- Au4Se5S in Pmmn: r2SCAN total magnetic moment per atom 0.00 μB/atom
- Sc2Te in Pnma, (301) surface: r²SCAN+rVV10 work function Φ 3.66 eV
- (3 1 -1) Pd<sub>4</sub>Cu<sub>3</sub> surface in C2/m, No. 12: r2SCAN work function Φ 5.02 eV
- BaP<sub>2</sub> in P2<sub>1</sub>/c, No. 14: r²SCAN+rVV10 crystallographic density D<sub>x</sub> 4.15 g cm⁻³, decomposition energy (negative if stable) -4 meV atom⁻¹, cohesive energy E<sub>c</sub> 4.13 eV atom⁻¹
- LaFe<sub>9</sub>Si<sub>4</sub> in I4/mcm, No. 140: r2SCAN crystallographic density D<sub>x</sub> 6.61 g cm⁻³, decomposition energy (negative if stable) 33 meV atom⁻¹, cohesive energy E<sub>c</sub> 4.90 eV atom⁻¹, total DOS at the Fermi energy 0.67 per eV per atom
- NaMgScMoO<sub>6</sub> in P2<sub>1</sub>, No. 4: r2SCAN mean atomic volume 10.7 A^3/atom
- HgCd4Te5 in R3m: perturbation theory (r²SCAN) electronic dielectric constant supplied to AMSET 8.7
- Zr<sub>5</sub>C<sub>4</sub>N in R-3m, No. 166: r2SCAN crystallographic density D<sub>x</sub> 6.67 g cm⁻³, decomposition energy (negative if stable) 10 meV atom⁻¹, cohesive energy E<sub>c</sub> 7.59 eV atom⁻¹, total DOS at the Fermi energy 0.16 per eV per atom